Calculated properties

HSE06 ΔSCF run on interface model of monoclinic HfO₂(001) on a-SiO₂, Hf atom (bonded to 6 O at 2.00 to 2.14 Å; 2.3 Å from the defect's centre; 4.2 Å into the monoclinic HfO2 from the interface) at an O vacancy (charge +2; 2.5 Å into the monoclinic HfO2 from the interface) in a stack (remark: atoms' shifts narrowly missed their lab check; one small model of the interface; the frozen core made Hf's shifts 21% too large in test molecules) finished: core-level Hf 4f binding-energy shift (relative to the mean line inside the monoclinic HfO2 without the defect) = 0.28 eV